Simulation summary

gaseous Ru(OH), name: hydroxoruthenium / ωB97M-V//ωB97X-D3(BJ) (remark: a ground state's spin is unsure) / ruthenium 5s content of the orbital containing the added electron in the relaxed negative ion: 62 % / ruthenium 4d content of the orbital containing the added electron in the relaxed negative ion: 12 % / oxygen 2p content of the orbital containing the added electron in the relaxed negative ion: 8 % / excess-electron orbital weight outside the occupied free-atom shells (relaxed anion): 16 % / RMS radius of the excess-electron orbital in the relaxed anion: 2.2 Å
gaseous Ru(CO)(NH3), name: ammine(carbonyl)ruthenium / ωB97M-V//ωB97X-D3(BJ) / ruthenium 5s content of the orbital containing the added electron in the relaxed negative ion: 61 % / ruthenium 4d content of the orbital containing the added electron in the relaxed negative ion: 27 % / excess-electron orbital weight outside the occupied free-atom shells (relaxed anion): 6 % / RMS radius of the excess-electron orbital in the relaxed anion: 2.6 Å
gaseous RuBr, name: ruthenium monobromide / ωB97M-V//ωB97X-D3(BJ) / ruthenium 5s content of the orbital containing the added electron in the relaxed negative ion: 69 % / bromine 4p content of the orbital containing the added electron in the relaxed negative ion: 10 % / excess-electron orbital weight outside the occupied free-atom shells (relaxed anion): 14 % / RMS radius of the excess-electron orbital in the relaxed anion: 2.3 Å